With PBE0-D3(BJ)//ωB97X-D3(BJ), we obtain for the gas-phase ion-pair formation e⁻ + HfI(NMe2) → HfI⁻ + NMe2⁺ (rearranged) + e⁻ (remark: not checked against measurements) a thermochemical reaction threshold ΔE(0 K) of 9.09 eV. With DD-r²SCAN, we obtain for Y on Hf's site next to interstitial H in monoclinic HfO2 in P21/c (net spin 0 μB at charge 0 and 1 μB at charge -1) (remark: one charge is never the lowest (negative U); such values missed their lab check) a vertical photoionisation energy for electron release from charge state -1 of 1.59 eV. With DFT (r2SCAN), we obtain for a Ga atom (bonded to 4 O; 3.27 Å from the defect) at two interstitial H from a split H2 (charge 0; as one H on metal and a hydroxyl; the metals nearest to either H are Zn at 1.6 Å, Zn at 1.9 Å, Ga at 2.3 Å, Zn at 2.5 Å and In at 2.7 Å) in amorphous In-Ga-Zn oxide (In:Ga:Zn = 3:1:2) (remark: such values missed their lab check; a learned potential made the glass; includes a lasting rearrangement of the glass) a ⁷¹Ga QCC (C_Q) of 16.9 MHz and an asymmetry parameter η of the electric field gradient tensor of 0.58. With harmonic transition-state theory on rev-vdW-DF2, we obtain for the decomposition of surface-bound CF₃C(O)O to surface-bound CF₃CO and oxygen adatom on Rh(100) (remark: this method missed its lab check on barriers) a log10 of the forward rate coefficient in s⁻¹ at 200 °C of 4.9, a log10 of the forward rate coefficient in s⁻¹ at 300 °C of 6.2, a log10 of the forward rate coefficient in s⁻¹ at 400 °C of 7.1 and a log10 of the reverse reaction rate per site in s⁻¹ at unit coverages and 300 °C of 3.7.